According to HSE06 hybrid DFT, interstitial O near the interface of amorphous HfO2 on amorphous In3GaZn2O8 (1.0 Å into the amorphous HfO2 from interface 1, bonded to 1 In + 2 O at charge +2, bonded to 1 Hf + 1 In + 1 Zn at charge -2) (remark: one site in one model) has a net spin moment (charge state -2) of 0.00 μB, a length of the O atom's shortest bond, to Zn (charge state -2) of 1.955 Å and an intrinsic atomic orbital (IAO) charge of the O atom (charge state -2) of -0.98 e.
According to HSE06 hybrid DFT, an N dangling bond (backed by three Ga) with S in place of the N near the interface of Al2O3 on GaN(0001) (1.3 Å into the GaN from interface 2, the N face, (000-1), of GaN against Al2O3) (remark: one site in one model) has a net spin moment (charge state 0) of 0.00 μB, a length of the S atom's shortest bond, to Ga (charge state 0) of 2.254 Å and an intrinsic atomic orbital (IAO) charge of the S atom (charge state 0) of -0.18 e.
At the HSE06 hybrid DFT level, a C vacancy near the interface of SiO2 on the polar faces of 4H-SiC (1.3 Å into the 4H-SiC from interface 1, the Si face, (0001), of 4H-SiC against SiO2, at a site bonded to 4 Si) (remark: one site in one model) shows a net spin moment (charge state -2) of 0.00 μB and a shortest distance across the vacancy, Si-Si (charge state -2) of 2.40 Å.
At the HSE06 hybrid DFT level, V_O defect in the interface region of a-Al₂O₃ on a-In₃GaZn₂O₈ (interface 1, depth 3.3 Å into a-Al₂O₃, 4 aluminum neighbors) (remark: one site in one model) shows a net spin moment (charge state +2) of 0.00 μB and a shortest distance across the vacancy, Al-Al (charge state +2) of 3.11 Å.
At the HSE06 hybrid DFT level, an O vacancy with added NH near the interface of amorphous SiO₂ on amorphous InGaZnO₄ (a-InGaZnO₄ side of interface 1, d = 1.3 Å) (remark: one site in one model; the passivant doesn't stay bonded at the defect) shows a net spin moment (charge state +3) of 1 μB and a largest Hirshfeld spin of one atom, on N (charge state +3) of 0.52 μB.
According to HSE06 hybrid DFT, H-decorated O vacancy near the interface of amorphous Al₂O₃ on amorphous SiO₂ (a-Al₂O₃ side of interface 1, d = 1.2 Å) (remark: one site in one model) has a net spin moment (charge state +1) of 0.00 μB, a length of the H atom's shortest bond, to Al (charge state +1) of 1.687 Å and an intrinsic atomic orbital (IAO) charge of the H atom (charge state +1) of -0.28 e.
According to r2SCAN+rVV10, one Ar atom on free-standing monolayer h-BN with a triangular nine-atom hole (six B and three N) whose 9 rim atoms each carry one H (at the bottom of the physisorption potential well) has a net spin moment of 0.00 μB.
At the HSE06+D3(BJ) level, near-interface V_O, amorphous HfO₂ on 1L MoS₂ (interface 1, depth 4.2 Å into a-HfO₂, 3 hafnium neighbors) (remark: one site in one model) shows a net spin moment (charge state +2) of 0.00 μB and a shortest distance across the vacancy, Hf-Hf (charge state +2) of 3.59 Å.